Computed values

With GFN1-xTB (tight binding), we obtain for Sn2Si3Ge (space group P21) (remark: doubtful: the cell and its end members may not have kept one structure) an enthalpy of mixing ΔH_mix from the P21 end members SiGe and SnSi of 17.03 meV atom⁻¹.